Task: estimate the r2SCAN+rVV10 result for Ta(110) on ZrO2(111) (baddeleyite structure).
Answer: vertical distance across the interface 1.29 Å

Q: What does r2SCAN+rVV10 give for LiF(110) covered by Mg(0001)?
A: The vertical distance across the interface is 2.48 Å.

Q: What does r2SCAN+rVV10 give for HfSi(210) covered by Nb(110)?
A: The vertical distance across the interface is 1.92 Å.

Task: estimate the r2SCAN+rVV10 result for ZrSiO4(100) covered by Ti(0001).
Answer: vertical distance across the interface 1.59 Å

Q: What does r2SCAN+rVV10 give for ZrSiO4(100) covered by Pd(111)?
A: The vertical distance across the interface is 1.93 Å.

Q: What does r2SCAN+rVV10 give for TaSi2(11−21) covered by Pd(001)?
A: The vertical distance across the interface is 1.58 Å.

Task: estimate the r2SCAN+rVV10 result for YOF(0001) covered by La(001).
Answer: vertical distance across the interface 2.39 Å

Task: estimate the r2SCAN+rVV10 result for zinc blende-structured BN(110) covered by Zn(0001).
Answer: vertical distance across the interface 2.79 Å